Computed values

Task: estimate the PET-OMat-S (machine-learned potential) result for TiRuSi [Pnma].
Answer: formation energy -0.81 eV/atom

Task: estimate the rMS-RPBEl result for ordered Sn$_{0.75}$Ge$_{0.25}$Se [P2/c] (remark: doubtful: it includes the strain energy of another functional's geometry).
Answer: formation energy -0.25 eV/atom

Q: What does r2SCAN+D3(BJ) give for Ga2Si2O7 [P21/c]?
A: The formation energy is -2.60 eV/atom.

Q: What does GGA-PBEsol give for Ir$_{4}$Pt$_{2}$AlCo$_{5}$ [I4/mmm] (remark: doubtful)?
A: The formation energy is -0.12 eV/atom.